Crystal & Symmetry & System & Theory & Mean radial shift ⟨Δr⟩ of the defect's first neighbours (negative if inward) [angstrom] & Maximum displacement of a host atom from its unrelaxed position [angstrom] \\
\hline
rhombohedral Ti2TaRu4Al & R3m & neutral tantalum-site vacancy, supercell size: 32 atoms & r2SCAN & 0.003 & 0.105 \\
tetragonal MgZr3Pd12 & P4/mmm & neutral zirconium-site vacancy (site 2 of 2), supercell size: 32 atoms & r2SCAN & -0.038 & 0.167 \\
tetragonal BeCdSe2 & P-4m2 & neutral cadmium-site vacancy, supercell size: 32 atoms & r2SCAN & -0.163 & 0.312 \\
trigonal Hf3TiSe4Te4 & P3m1 & neutral titanium-on-tellurium antisite (site 2 of 4), supercell size: 36 atoms & r2SCAN+D3(BJ) & 0.005 & 0.135 \\